Simulation summary

1. Cu-for-Mo substitution at the CSL interface of tetragonal MoSi2(110) and TiN(111) (Ti-terminated), most open Mo site substituted (one solute per 0.71 nm²), 4:9 commensurate cells, misorientation 0.1°, TiN strains 0.9% and 0.6%: DFT-r2SCAN (remark: not checked against measurements; an idealized interface, with no sites tried inside the TiN) segregation energy from substitutional solution in the MoSi2 bulk (negative when the solute is bound) -2.33 eV
2. Cu substituting for Si at the (211) twin boundary in C11b MoSi2, substituting on the most compressed Si site, one solute atom per 0.85 nm²: DFT-r2SCAN (remark: not checked against measurements; the solute relaxes over 1 Å off that site) segregation energy from substitutional solution in the MoSi2 bulk (negative when the solute is bound) -0.87 eV
3. S substituting for Si at the coincidence interface of tetragonal MoSi2(110) with Si-terminated 3C-SiC(111), solute on an Si site 1.0 Å from the interface, one per 0.71 nm², 4:9 cell match, 0.1° rotation, SiC strain -2% and -2.3%: DFT-r2SCAN (remark: not checked against measurements; an idealized interface, with no sites tried inside the SiC) segregation energy from substitutional solution in the MoSi2 bulk (negative when the solute is bound) -1.99 eV
4. Si substituting for Mo at the coincidence interface of tetragonal MoSi2(110) with N-terminated WC-type TaN(0001), interface area per antisite atom 0.71 nm², commensurate at 4:9 surface cells, 0.1° twist, TaN strains 2.8% / 2.5%: DFT-r2SCAN (remark: not checked against measurements; an idealized interface, with no sites tried inside the TaN) lowest segregation energy, referenced to a substitutional site in bulk MoSi2 (negative values favour segregation) -5.37 eV
5. S substituting for Mo at the coincidence interface of tetragonal MoSi2(110) with N-terminated wurtzite AlN(000-1), solute on an Mo site 1.6 Å from the interface, one per 0.71 nm², 4:9 cell match, 0.1° rotation, AlN strain -2.8% and -3.1%: DFT-r2SCAN (remark: not checked against measurements; an idealized interface, with no sites tried inside the AlN; the solute relaxes over 1 Å off that site) segregation energy from substitutional solution in the MoSi2 bulk (negative when the solute is bound) -2.87 eV
6. Si substituting for Mo at the metastable form of the coincidence interface of tetragonal MoSi2(110) with O-terminated α-quartz SiO2(0001), interface area per antisite atom 1.59 nm², commensurate at 9:7 surface cells, 19° twist, SiO2 strains 4.4% / 4%: DFT-PBEsol (remark: not checked against measurements; an idealized interface, with no sites tried inside the SiO2; the partner has distorted; the clean interface may be only metastable) lowest segregation energy, referenced to a substitutional site in bulk MoSi2 (negative values favour segregation) -6.72 eV
7. Mo substituting for Si at the coincidence interface of tetragonal MoSi2(110) with bcc Ta(110), substituting on the most open Si site, one antisite atom per 1.06 nm², matched at 3:7 surface cells, rotated by 24.7°, Ta strained by 1.4% and -3.1%: DFT-r2SCAN (remark: not checked against measurements; an idealized interface, with no sites tried inside the Ta) segregation energy from substitutional solution in the MoSi2 bulk (negative when the solute is bound) -2.05 eV
8. Cl substituting for Si at the coincidence interface of tetragonal MoSi2(110) with Ti(0001), in place of silicon at 0.3 Å from the interface, solute coverage of one atom per 0.71 nm², 4 surface cells matched to 9, twisted by 0.1°, titanium under 2.8% and 2.5% strain: DFT-r2SCAN (remark: not checked against measurements; an idealized interface, with no sites tried inside the Ti; a lower structure may exist; a lower, rearranged form isn't counted) segregation energy from substitutional solution in the MoSi2 bulk (negative when the solute is bound) -1.65 eV